Simulation summary

PBEsol predicts that GaBi3S6 in No. 36 (temperature: 300) has a lattice thermal conductivity along c at 300 K by the Boltzmann equation in PBEsol of 1.04 W/(m K). PBEsol gives Sn2Cd2AsP3 in No. 5 (temperature: 300) a lattice thermal conductivity along c at 300 K by the Boltzmann equation in PBEsol of 12.49 W/(m K). PBEsol gives perovskite lanthanum tungsten nitride (temperature: 300, grain: 20) a lattice thermal conductivity along c at 300 K by the Boltzmann equation in PBEsol of 6.31 W/(m K).